At the r2SCAN+rVV10 level, Sr₈As₅Cl [#82] shows a mean Bader charge (Sr) of 1.39 e, a mean Bader charge (As) of -2.03 e and a mean Bader charge (Cl) of -0.93 e. At the r2SCAN+U level, In₈Ni₂BaO₁₅ [#36] shows a mean Bader charge (Ba) of 1.65 e, a mean Bader charge (Ni) of 1.29 e, a mean Bader charge (In) of 1.93 e and a mean Bader charge (O) of -1.31 e.